[r2SCAN on HSE06 geometries] GaP (gallium phosphide), Cr substituting for Ga (CrGa), charge -2, spin 5/2, about Td symmetry, nucleus: Cr with 4 P at 2.40 Å, part of the defect and with the most spin (remark: transition-metal guests' couplings missed their lab check; the orbital term is left out, and may be large; in a test radical the isotropic part was over 25% off the all-electron value): A_iso(⁵³Cr) = 6.07 MHz, axial part (A∥ − A_iso)/2 of the ⁵³Cr hyperfine tensor = 0.00 MHz
[DD-PBE0 on HSE06 geometries] diamond-cubic Ge (Fd-3m), interstitial Cr, at the measured lattice, charge +1, spin 5/2, about Td symmetry, nucleus: Cr with 10 Ge at 2.57 to 2.86 Å, part of the defect and with the most spin (remark: transition-metal guests' couplings missed their lab check; the orbital term is left out, and may be large): A_iso(⁵³Cr) = 15.9 MHz, axial part (A∥ − A_iso)/2 of the ⁵³Cr hyperfine tensor = 0.00 MHz